Formula  Symmetry  System  Functional  Remark  Result
Zn4MgSe2Te3  #160  -  DFT (r2SCAN)  -  mean atomic volume 27 A^3/atom
W5Nb2  #166  -2% (11-20) biaxial strain  DFT (r2SCAN)  -  mean atomic volume 16 A^3/atom
Al2Ni3PdTa2  #156  -  DFT (r2SCAN)  doubtful: the average over energy may be far from the value at the Fermi level itself, and can even change the other way  density of states N(E) averaged over approximately E_F ± 0.2 eV 0.501 states/eV per atom
Pd6Se  #166  under uniaxial strain of -1% in the [1-100] direction  PET-OMat-S (machine-learned potential)  -  elastic strain energy 0.088 meV atom⁻¹; stress along the uniaxial loading direction (positive for tension) -0.207 GPa